Compound & Space group & Functional & Calculated bandgap [eV] \\
\hline
WSi₂N₄ & P6₃/mmc & HSE06 & 2.60 \\